## diffusion of the interstitial C along the Σ3 (111)[1-10] symmetric tilt grain boundary in CsCl-type NiAl
PBEsol results
remark: not checked against measurements
segregation energy referenced to the identical defect in bulk NiAl (negative values favor segregation): -1.21 eV

## diffusion of the Al vacancy along the coincidence interface of NiAl(110) with Ta-terminated WC-type TaN(0001), matched at 13:20 surface cells, rotated by 16.1°, TaN strained by 1.5% and -0.6%
PBEsol results
remark: the same calculation in r2SCAN missed its lab check; an idealized interface; may depend on the cell's width
segregation energy referenced to the identical defect in bulk NiAl (negative values favor segregation): -1.27 eV

## diffusion of the Al vacancy along the coincidence interface of NiAl(110) with bcc Ta(110), matched at 2:3 surface cells, rotated by 0°, Ta strained by 0.1% and 0.1%
r2SCAN results
remark: this method missed its lab check; an idealized interface
segregation energy referenced to the identical defect in bulk NiAl (negative values favor segregation): -0.28 eV